At the r²SCAN level, ScHf2N3 in Immm shows a density of 10.71 g/cm³, an energy above competing phases of -1 meV/atom, a cohesive energy of 7.23 eV/atom and a states at Fermi level of 0.25 per eV per atom.

At the RPA on RPBE's orbitals, for r2SCAN's lowest face level, L21 Ni₂HfGa shows a surface energy by the RPA of 2.00 J/m².

At the r²SCAN level, Sc3Ag4Al4 in Immm shows an energy of formation of -0.27 eV per atom.

At the HSE06 level, B1 K1 Mg1 O3 in P2₁3, no. 198 shows a theoretical least direct gap of 6.32 eV, a density of 2.54 g/cm³ and an energy above competing phases of -4 meV/atom. In experiments on it, the density is 2.543 g/cm³ (powder, X-ray density, X-ray diffraction).

According to r²SCAN, In2 Pd1 Zr1 in Cmcm, no. 63 has a density of 8.74 g/cm³, an energy above competing phases of 82 meV/atom, a cohesive energy of 4.13 eV/atom and a states at Fermi level of 0.60 per eV per atom.

At the r²SCAN level, Ta3Re in Fm-3m shows a shear modulus of 78 GPa and a Young's modulus of 212 GPa.

At the r²SCAN level, Cs1 La1 P2 S6 in P2₁/c, no. 14 shows a bulk modulus of 22 GPa.

At the r²SCAN level, Al1 B4 Cr2 V1 in Pmmm, no. 47 shows a density of 5.29 g/cm³, an energy above competing phases of -26 meV/atom, a cohesive energy of 5.56 eV/atom and a states at Fermi level of 0.42 per eV per atom.